First-principles data

1. an isolated pair of neutral Tc and Bi atoms, lowest electronic state found, relative to the separate atoms: scalar-relativistic ωB97M-V (remark: not checked against measurements) V(r = 0.9 Å) 480.2 eV, V(r = 1 Å) 307.2 eV, V(r = 1.1 Å) 201.5 eV
2. the reaction SiClI3* → SiClI2* + I* on Si-terminated hexagonal MoSi2(10-11): rev-vdW-DF2 (remark: this method missed its lab check; the saddle has no imaginary mode on a rigid slab) reaction barrier measured from the adsorbed reactant 0.26 eV, transition-state level on the energy profile, with the gas-phase reactant as zero -0.45 eV
3. purple plague (space group Fm-3m, #225), cubic fluorite phase, [110] tensile loading, zero lateral and shear stresses: r2SCAN meta-GGA stored elastic energy at 1% elongation 0.7 meV/atom, stored elastic energy at 2.5% elongation 4.6 meV/atom, stored elastic energy at 5% elongation 19.3 meV/atom, stored elastic energy at 7.5% elongation 43.7 meV/atom, stored elastic energy at 10% elongation 76.9 meV/atom, stored elastic energy at 12.5% elongation 116.1 meV/atom
4. amorphous In-Ga-Zn oxide (In:Ga:Zn = 1:2:1), Ga atom (bonded to 4 O at 1.79 to 1.86 Å), defect-free, quenched sample 4: LAK on r2SCAN geometries (remark: such values missed their lab check; a learned potential made the glass) ⁷¹Ga C_Q 15.9 MHz